DFT results

lithium strontium calcium antimonide (Li<sub>2</sub>SrCaSb<sub>2</sub>) in P-3m1, #164 by PET-MAD-S 1.6 (machine-learned potential) → K<sub>0</sub> 36 GPa
Mn2RuC6P6 in P-31m by hybrid DFT (HSE06) (remark: not the ground state) → K<sub>0</sub> 22 GPa
silver tin telluride (AgSn<sub>2</sub>Te<sub>3</sub>) in Immm, #71 by DFT (LDA) → K<sub>0</sub> 59 GPa
Hf2NbAu in P4/mmm by DFT (PBEsol) → K<sub>0</sub> 148 GPa
Mg2TaN3 in C2/c by PET-OMAD-S (machine-learned potential) → K<sub>0</sub> 151 GPa
mercury zinc sulfide (HgZnS<sub>2</sub>) in Cm, #8 by PET-OMat-S (machine-learned potential) → K<sub>0</sub> 58 GPa
La<sub>3</sub>Tl<sub>3</sub>S<sub>3</sub>Te<sub>2</sub>Se in Cm, #8 by DFT (PBEsol) → K<sub>0</sub> 35 GPa
silver tin bromide (AgSn<sub>2</sub>Br<sub>5</sub>) in C2/c, #15 by DFT (PBEsol) → K<sub>0</sub> 26 GPa